Calculated properties

We ran vdW-DF3-opt2 on the (100) surface of tetragonal Ni-Au-In compound Ni$_2$AuIn$_2$ (P4/mbm, tetragonal) (6.9 Å film) and found that its electron work function is 4.49 eV. When the (001) surface of orthorhombic Y-Ir-Ga compound YIrGa (Pnma, orthorhombic) (3.8 Å film) is calculated with HSE06, the electron work function is 2.70 eV. We ran PBEsol on the (110) surface of tetragonal Ta-Nb-Mo compound TaNb$_2$Mo$_3$ (P4/mmm, tetragonal) (4.5 Å film) and found that its electron work function is 4.54 eV. When the (10-11) surface of Ag3Cu2 (R-3m) (12.0 Å film) is calculated with HSE06, the electron work function is 4.07 eV.